crystal	symmetry	case	functional	remark	result
α-cristobalite SiO2(101) with 4.9 single silanols per nm²	-	band of the bend of OH bonded to Hf (mixed with the torsion of OH bonded to Si; one mode per cell) at the reacting site after the step O-HfCl3* + H2O → O-HfCl2(OH)* + HCl (earlier: HfCl4 binds at O-H and loses Cl as HCl), 1.6 nm² cell	r²SCAN+rVV10	the product may have lower forms	share of the named motion in the band 61 %
reaction MoHCp2* → MoH(Cp)* + (Cp)* on Mo(110)	-	-	optB88-vdW//rev-vdW-DF2	the same calculation in rev-vdW-DF2 missed its lab check; the saddle has no imaginary mode on a rigid slab	activation barrier from the adsorbed reactant 0.24 eV
gas-phase ion-pair formation e⁻ + MoCl4(PMe3)2 → MoCl3(PMe3)2⁺ + Cl⁻ + e⁻	-	-	B2GP-PLYP-D3(BJ)//ωB97X-D3(BJ)	not checked against measurements	thermochemical threshold energy at 0 K 5.65 eV
Rh(CH2CHCH)(CO)2 adsorbed on Rh(111) precovered with 9.9 O per nm²	-	1.01 nm² cell	r²SCAN+rVV10//rev-vdW-DF2	the same calculation in rev-vdW-DF2 missed its lab check on clean surfaces; the layer rearranges into a higher form than its reference, and a lower one may exist; the search may have missed a lower arrangement of the layer; the slab's lower magnetic state isn't used; it binds differently on the clean surface	change in adsorption energy from the clean surface (positive if weaker) 2.53 eV
SiMe3(NMe2) adsorbed on 4H-SiC(0001), with one OH on each top Si atom	-	coverage 1.02 per nm², intact	r²SCAN+rVV10	an idealized termination	deformation energy of the surface 0.14 eV; deformation energy of the adsorbate 0.06 eV; interaction energy of the deformed adsorbate and surface -0.83 eV; nonlocal dispersion term of the adsorption energy -0.44 eV
tungsten silicide	I4/mmm, tetragonal	C11b structure, in biaxial tension in (001), equal strains in the plane, free along its normal	r²SCAN	not checked against measurements; in r2SCAN an instability sets in before the peak	ideal biaxial strength (first peak of the true stress) 38.6 GPa; engineering biaxial strain at the peak stress 16 %; ratio of the ideal strength to the biaxial modulus 0.072
diffusion of the Rh vacancy along the Σ3 (111)[1-10] symmetric tilt grain boundary in CsCl-type RhAl	-	-	r²SCAN	not checked against measurements	migration barrier (along [1-10]) 2.12 eV; migration barrier (along [11-2]) 2.12 eV; migration barrier in the easiest direction minus the bulk's -1.52 eV; migration barrier in the easiest direction minus the bulk's, plus the segregation energy -1.74 eV
SiHMe3 adsorbed on bare Ru(0001)	-	coverage 0.99 per nm², intact	vdW-DF2	the same calculation in r2SCAN+rVV10 missed its lab check; at best metastable, as a reacted form is lower in r2SCAN+rVV10	adsorption energy (negative if bound) -0.37 eV
single Ti atom on suspended pristine single-layer h-BN, 2% biaxial tension applied	-	-	r²SCAN+rVV10	this method missed its lab check	binding energy (at its deepest site, against the free atom, positive if bound) 0.94 eV; energy relative to the free atom (at the transition state for passing through) 3.97 eV; energy relative to bulk Ti (at its deepest site) 3.94 eV; energy relative to bulk Ti (at the transition state for passing through) 8.84 eV
substrate-free ZrO$_2$ film 6 cation layers thick, cut parallel to the (001) plane of the non-polar Pbcn crystal	-	indexed on a 5.0 × 5.6 × 5.2 Å cell, with 1 H2O taken up on each face per 28 Å² cell	HSE06 on r²SCAN+rVV10 geometries	the same calculation in r2SCAN+rVV10 missed its lab check; the Pbcn crystal isn't quite a minimum; it may have no barrier to the lower form; rough, as the bare film leaves this phase; only metastable	energy change from the bare film (per H2O taken up, negative if favorable) -1.252 eV
regular Hf-O bond near the interface of HfO2 on Si(001)	-	1.7 Å into the amorphous HfO2 from interface 1, the upper (001) face of Si against HfO2, total charge 0, reaction: among the atoms of Hf-O + H2, a step that breaks Si-O and H-H and forms Si-H, O-Hf and O-H	HISS	one path at one site in one model; a more direct path may be much lower; an end point may not be fully relaxed; more than one step, with one saddle converged; the path dips below its start; not checked against measurements	forward barrier 2.42 eV
YIr3B2	P6/mmm	r2SCAN structure	PBEsol + Boltzmann transport with a constant mean free path	the same calculation in r2SCAN missed its lab check; so anisotropic that a polycrystal's value can lie far from the mean	apparent carrier density from the size of the mean Hall coefficient at 295 K 5.08 ×10²² cm⁻³; Hall mobility at 295 K per nm of mean free path 0.804 cm²/(V s)
shorted FeCAP made of (111)-oriented Pca21 Hf$_{0.5}$Zr$_{0.5}$O$_2$ and Ru(0001) electrodes	-	6 cation planes thick, ordered alloy, hcp Ru strained to fit the film, abrupt single-domain model, polarization counted from cubic fluorite, with Y in place of all the outermost cations and 1/2 O removed for each outermost cation at its top interface, at the bottom electrode	PBEsol on r²SCAN+rVV10 geometries	the same calculation in r2SCAN+rVV10 missed its lab check; includes any change in the interface's bonding	change in the electron barrier on polarization switching (pointing away from the electrode minus toward it) -0.20 eV
CH3CCH adsorbed on Si-terminated C54-TiSi2(111)	-	-	r²SCAN+rVV10//rev-vdW-DF2	the same calculation in rev-vdW-DF2 missed its lab check on binding energies	harmonic free energy of adsorption at 10 Pa (200 °C) -1.13 eV; harmonic free energy of adsorption at 10 Pa (300 °C) -0.86 eV; harmonic free energy of adsorption at 10 Pa (400 °C) -0.59 eV
InGaZnO$_4$ quenched into the amorphous state at 3 K ps⁻¹	-	O atom (bonded to 2 In, 1 Ga and 1 Zn; 3.27 Å from the defect) at an O vacancy holding one H (charge -1; as H on metal; the missing O was bonded to 1 Ga and 3 Zn; nearest metals Zn at 2.0 Å, Ga at 2.0 Å, In at 2.1 Å, Zn at 2.8 Å and Ga at 2.9 Å)	LAK on r²SCAN geometries	such values missed their lab check; a learned potential made the glass; metals trap two of the electrons, and in HSE06 such forms are almost never as stable as charge +1	quadrupole coupling C_Q of ¹⁷O 3.43 MHz
m-HfO$_2$ (111) slab in vacuum (P21/c, 5 cation layers)	-	with 2 × (O replaced by NH) on each face per 49 Å² cell	one-shot HSE06 on r²SCAN+rVV10 orbitals and geometries	this method missed its lab check; sensitive to the arrangement of H; the k-mesh can miss a band edge	ionisation energy (from the bulk band edge, mean of both faces) 7.07 eV